DFT results

When the aqueous cleavage of the Ti-N bond of Ti(NH2)3-NHTi(NH2)3 (a cluster model of a nitrogen-rich nitride of Ti) by HF2⁻ (3 additional explicit waters, etchant concentration 1 mol L⁻¹, via initial coordination of the entering ligand to the metal, not the lowest route located) is calculated with ωB97M-V/SMD//B3LYP-D4 (remark: this method missed its lab check; the metal has fewer neighbors than in many solids, so may react far more easily than its film; the metal may hold too few waters; ωB97M-V's barriers on metals are below measured ones; forms with a further bridge, which can be much lower, were left out), the Δ‡G at 25 °C (greatest increase from the reactants or any preceding local minimum) is 48.7 kJ mol⁻¹.